trigonal Au$_{6}$CuInSn$_{8}$ (space group P-3m1, no. 164), aluminum on the tin site (site 2 of 4), on 1 of 24 sublattice sites / BLYP (remark: doubtful) / DOS near E$_{F}$ (about ±0.4 eV) 0.353 states/eV per atom
Ga2Al2N3As (space group P1), neutral Al vacancy (site 2 of 4), 32-atom cell / DFT-HSE06 / DOS near E$_{F}$ (about ±0.4 eV) 0.039 states/eV per atom
B<sub>2</sub>CuRh<sub>5</sub>Sc<sub>2</sub> (space group P4/mbm) / DFT-HSE06 / DOS near E$_{F}$ (about ±0.4 eV) 0.346 states/eV per atom
trigonal Pd$_{2}$Si (space group P31m, no. 157), indium on the silicon site (site 2 of 2), on 1 of 9 sublattice sites / DFT-r2SCAN / DOS near E$_{F}$ (about ±0.4 eV) 0.246 states/eV per atom
Sr4YSe5 (space group I4/m) / mBEEF / DOS near E$_{F}$ (about ±0.4 eV) 0.278 states/eV per atom
trigonal Nb$_{3}$Fe$_{7}$CoAl (space group P3m1, no. 156), neutral aluminum antisite on the iron site (next to 6 Fe), 36-atom simulation cell / DFT-HSE06 (remark: not the ground state) / DOS near E$_{F}$ (about ±0.4 eV) 0.439 states/eV per atom / spin polarization near E$_{F}$ 20.72 % / total spin moment per cell 51.73 μB / largest atomic spin magnetic moment 3.012 μB
tetragonal Ca$_{2}$YAg (space group P4mm, no. 99) / DFT-HSE06 / DOS near E$_{F}$ (about ±0.4 eV) 0.815 states/eV per atom
Ta3MoZn8 (space group P3m1), Cu substituting for Zn (site 1 of 4), 1 in 24 / BEEF-vdW / DOS near E$_{F}$ (about ±0.4 eV) 0.432 states/eV per atom
monoclinic NbWS$_{3}$Se (space group Pm, no. 6), neutral niobium vacancy, 36-atom simulation cell / optB88-vdW / DOS near E$_{F}$ (about ±0.4 eV) 0.484 states/eV per atom
BaNbNiAs2 (space group I-4m2), Bi substituting for As, 1 in 10 / DFT-PBEsol / DOS near E$_{F}$ (about ±0.4 eV) 0.733 states/eV per atom
tetragonal YNi$_{2}$GeP (space group I4mm, no. 107), neutral phosphorus self-interstitial, 25-atom simulation cell / DFT-r2SCAN / DOS near E$_{F}$ (about ±0.4 eV) 0.405 states/eV per atom
tetragonal Cs$_{2}$PdCuCl$_{6}$ (space group I4/mmm, no. 139), neutral chlorine vacancy (next to 1 Cu and 1 Pd), 30-atom simulation cell / DFT-r2SCAN / DOS near E$_{F}$ (about ±0.4 eV) 0.254 states/eV per atom